Simulation summary

At the DFT (PBEsol) level, Tl2BiSbS4 (space group C2/m) shows a lowest optical phonon at the zone centre (negative if imaginary) of 39.16 cm⁻¹. At the r2SCAN+D3(BJ) level, CdGaO8Sc3Zn (space group R3m) shows an electron effective mass of 0.34 m_e. At the MACE-MPA-0 (machine-learned potential) level, NiAs-type MoN (space group P6_3/mmc) (uniaxial [1-100] strain of +3%, laterally clamped) shows an energy relative to the unstrained cell of 16.65 meV/atom and a uniaxial stress, positive in tension of 16.92 GPa. According to DFT (r2SCAN), monoclinic HfO2 (space group P21/c) has a calculated band gap of 4.59 eV. As measured, it has a band gap of 5.7 eV (monoclinic). At the DFT (LDA) level, Bi2Br3P3Sb2 (space group Cm) shows a density of states within about 0.2 eV of the Fermi level of 0.287 states/eV per atom. According to GFN1-xTB (tight binding), ordered WS1.5Se0.5 (space group P3m1) (remark: doubtful: it relaxed to a cell whose proportions differ from the given one's by over 8%) has a volume of 17.4 Å³/atom. At the HSE06@PBE level, HfO6Si2 (space group C222) (lattice fixed to that of GeSi2O6) shows a calculated band gap of 6.32 eV. According to hybrid DFT (HSE06), Cd2Co3N2Ni3 (space group P4mm) has a largest spin moment on one atom of 1.666 μB. According to DFT (PBEsol), BeHgTe4Zn2 (space group Pm) (biaxially strained by +3% in the (001) plane) has a volume of 28.9 Å³/atom. According to DFT (LDA), AlH4Na (space group I4_1/a) (-4.5% (001) biaxial strain, out-of-plane dimension fixed) has a calculated band gap of 4.17 eV. According to DFT (PBE), Al3In2N8Sc3 (space group Cm) (biaxially strained by +1.5% in the (010) plane) has a volume of 11.1 Å³/atom. At the DFT (PBEsol) level, Br6Li3W (space group Fm-3m) shows a volume of 26.5 Å³/atom. At the DFT (PBE) level, Cs2NbO6Ta (space group Pmm2) (remark: doubtful) shows a hole mass (harmonic mean over directions) of 1.662 m_e. At the SCAN level, GePbSn2 (space group Pmm2) shows a formation energy of 0.10 eV/atom. According to DFT (PBEsol), YSc2GaN4 (space group I-4m2) has a density of 5.383 g/cm³, a mean distance to the nearest neighbour of 2.226 Å, a lattice constant a of 4.567 Å, a lattice constant c of 9.008 Å and a mean distance from the Ga site to its 6 nearest neighbours of 2.277 Å. At the DFT (PBEsol) level, Al2LuO6Y (space group P4/mmm) (at 1.5 gigapascals) shows a calculated band gap of 2.91 eV.